Task: estimate the LAK on r²SCAN geometries result for V-doped SiGe (F-43m, 6.25% of Si sites substituted, 1.5×10²¹ cm⁻³) (neutral dopants arranged periodically in an ordered alloy, fixed undoped r2SCAN cell, without spin-orbit interaction) (remark: not checked against measurements).
Answer: mean energy of the majority-spin V d level in the valence band relative to the VBM -0.70 eV, bottom of the majority-spin V d level in the valence band (above the valence band edge) -1.71 eV, majority-spin V d level top in the VB, measured from the VBM -0.27 eV, filling of the valence-band majority-spin V d level 100 % and share on V of the majority-spin V d level in the valence band 54 %